A gain peak (mostly the symmetric C-H stretch of CH2 bonded to C and S) in the infrared difference spectrum (after less before, reacting groups only, field normal to the surface, 20 cm-1 line width) of the step EtSH → SEt* + H* (EtSH dissociates at a bond to H) on clean Mo(110) surface (1.1 nm² cell) was studied in r2SCAN+rVV10 (remark: not checked against measurements; the product may have lower forms), where its increase in IIR per cell, reported as one line of the same peak amplitude equals 1.6 km/mol.
Within r2SCAN+rVV10, a gain peak (mostly the antisymmetric C-H stretch of CH3 bonded to N; the higher in wavenumber of 2 such) in the infrared difference spectrum (after less before, reacting groups only, field normal to the surface, 20 cm-1 line width) of the step N-H* + Hf(NEtMe)4 → N-Hf(NEtMe)3* + HNEtMe on NH2/H-terminated Si(100)-(2×1) (one of each per dimer, all NH2 on the same side of the dimer row) (1.2 nm² cell) (remark: not checked against measurements; the product may have lower forms) is found to have an increase in IIR per cell, reported as one line of the same peak amplitude of 20 km/mol.
A gain peak (mostly the umbrella of CH3 bonded to three Ru) in the infrared difference spectrum (after less before, reacting groups only, field normal to the surface, 20 cm-1 line width) of the step AlMe3 → AlMe2* + Me* on Ru(0001), with a quarter layer of O in hcp hollows (2×2) (1.0 nm² cell) was studied in r2SCAN+rVV10 (remark: not checked against measurements; the product may have lower forms), where its increase in IIR per cell, reported as one line of the same peak amplitude equals 6.7 km/mol.
Within r2SCAN+rVV10, a gain peak (mostly the C-O stretch of CO bonded to three Rh) in the infrared difference spectrum (after less before, reacting groups only, field normal to the surface, 20 cm-1 line width) of the step Ni(CO)4 → Ni(CO)3* + CO* on clean Rh(111) surface (1.0 nm² cell) (remark: not checked against measurements; the product may have lower forms) is found to have an increase in IIR per cell, reported as one line of the same peak amplitude of 41 km/mol.